Calculated properties

Compound	Symmetry	Case	Theory	Result
AlBAs₂	No. 1	As-site Ge (Ge_As) (site 6 of 6), 1 in 24	r2SCAN	calculated largest energy gap near the Fermi level 0.837 eV; calculated E_gap (HOMO-LUMO) 0.000 eV
Cd₄OF₆	No. 137	-	RS-DDH	calculated largest energy gap near the Fermi level 5.274 eV; calculated E_gap (HOMO-LUMO) 5.274 eV
Ca2MgS3	P-3m1	Se substituting for S (next to 6 Ca), 1 in 12	r2SCAN	calculated largest energy gap near the Fermi level 2.942 eV; calculated E_gap (HOMO-LUMO) 2.942 eV
wolframite-type ScTaO4	P2/c	Ir substituting for Ta, 25% Ir	r²SCANh	calculated largest energy gap near the Fermi level 2.016 eV; calculated E_gap (HOMO-LUMO) 1.085 eV; net spin magnetic moment per cell 2 Bohr magnetons; largest local magnetic moment (spin contribution) 0.963 Bohr magnetons